Calculations on Al2AuRh in No. 8 with r²SCAN yield a permittivity at 633 nm (ε1) of 4.8 and a permittivity at 633 nm (ε2) of 21.